DFT results

* aqueous cleavage of the Si-C bond of SiF3-CH2F (a cluster model of a low-k film, as made or after a plasma) by HF2⁻, explicit solvation by 3 further H2O, 1 mol dm⁻³ etchant, by an associative mechanism: ωB97M-V/SMD//B3LYP-D4 (remark: this method missed its lab check) electronic energy of formation of the first intermediate (adduct) from the isolated reactants -93.8 kJ/mol, ΔE_TS2 vs. isolated reactants, Si-F formation + H transfer -69.2 kJ/mol, electronic energy ΔE of intermediate 2 (adduct) referenced to the free reactants -94.5 kJ/mol, apparent electronic barrier of the third transition state from the separated reactants, Si-C breaks and 2 H transfers 3.3 kJ/mol, product complex (PC) electronic energy relative to infinitely separated reactants -228.5 kJ/mol
* Si(OH)F2-OH(aq) hydrolysis via Si–O scission, associative pathway in pure water, 3 extra explicit H2O: ωB97M-V/SMD//B3LYP-D4 (remark: this method missed its lab check) electronic energy of formation of the first intermediate (adduct) from the isolated reactants -36.3 kJ/mol, second-step (H transfer) transition-state electronic energy relative to the reactants at infinite separation -26.4 kJ/mol, electronic energy ΔE of intermediate 2 (adduct) referenced to the free reactants -36.6 kJ/mol, electronic energy change from the separated reactants to transition state 3 (hydrogen transfer) -26.0 kJ/mol, ΔE(IM3, adduct) relative to separated reactants -36.3 kJ/mol
* SiF3-Si(SiH3)2GeH3/F⁻ etch reaction (SiGe cluster model, Si-Si bond breaking, aqueous), explicit solvation by 3 further H2O, 1 mol dm⁻³ etchant, by an associative mechanism: ωB97M-V/SMD//B3LYP-D4 (remark: this method missed its lab check) electronic energy of formation of the first intermediate (adduct) from the isolated reactants -99.2 kJ/mol, Eel(TS2, Si–O forming) − Eel(separated reactants) -83.5 kJ/mol, electronic energy ΔE of intermediate 2 (adduct) referenced to the free reactants -100.9 kJ/mol, relative electronic energy of intermediate 3 (bond cleaved, new group bound to the central atom) vs. separated reactants -72.2 kJ/mol, electronic energy of TS4 relative to separated reactants, 2 H transfers -66.7 kJ/mol, product complex (PC) electronic energy relative to infinitely separated reactants -193.4 kJ/mol